Compound	Space group	Functional	Remark	Static ε_r
CaHfV2O8	No. 119	PBEsol	-	14.4
NaLiPbGeCl6	R3	PBEsol	-	17.8
Sn2SiN4	Imma	PBEsol	doubtful	16.8
AlGa3Si2O10	Cm	PBEsol	-	19.1
SnSi2GeSe8	No. 5	PBEsol	-	10.7
Na2LiNb3Rh3In3	No. 44	PBEsol	doubtful	43.3
Zn2Ge2P3Sb	No. 5	PBEsol	doubtful	16.6
Rb2NaRhCl6	No. 164	PBEsol	-	6.1
La3GaAl4O12	No. 8	PBEsol	-	13.7
Li4Si2SeS5	No. 8	PBEsol	-	7.1
NaLiH6Si4O12	Cc	r2SCAN	-	5.3
Sc3Cu3SeS5	No. 157	PBEsol	-	21.0